OsAl [Pm-3m, #221], bound Ar–vacancy pair, with the vacancy on the Os site,, Ar adjacent to 8 Al and 6 Os; r2SCAN; Ar LVM energy (lowest of 3 modes, fixed host): 21 meV; second-lowest of the three local vibrational mode energies of Ar (host atoms fixed): 21 meV; highest vibrational mode energy ħω of Ar (host atoms fixed): 21 meV
Ti2AlC [P63/mmc, #194], Ar interstitial migration, on the way Ar takes a site of Al and pushes that atom out, at the highest saddle for diffusion in three dimensions, Ar next to 3 Ti and 1 C and 3 Al, host C displaced off the lattice sites; r2SCAN; energy ħω of the lower of the two Ar modes transverse to the diffusion path (frozen lattice): 48 meV; higher vibrational energy ħω of Ar perpendicular to the migration path (host atoms fixed): 50 meV